First-principles data

According to r²SCAN+D3(BJ), 1T-vanadium diselenide (uniaxial strain ∥ [0001]: -1%) has an average volume per atom of 20.2 Å^3/atom.
According to r²SCAN+D3(BJ), InSb3STeSe4 (space group Cm) has an average distance between Te and its 3 nearest neighbours of 2.914 Å and an average distance between Se and its 3 nearest neighbours of 2.794 Å.